Computed values

When iron on the aluminum sublattice at the Sb-core 30° Shockley partial dislocation in cubic aluminum antimonide (AlSb) [F-43m] (Burgers vector 1/6⟨112⟩, line along ⟨110⟩, glide plane (111), core structure: glide set, with its core atoms paired along the line, one defect per 17.5 Å of line) is calculated with r2SCAN meta-GGA, the Fe nearest-neighbour distance at the dislocation core (q = -1) is 2.65 Å, the Löwdin Q(Fe), core site, charge state -1 is 0.89 e, the local magnetic moment of Fe at the dislocation core, charge state -1 (Hirshfeld partitioning) is 3.40 μB, the lowest-energy site to core center distance (q = -1) is 2.1 Å and the excess Voronoi volume, in the undecorated dislocation core, of the lowest-energy site for defect charge -1 is 7.0 %.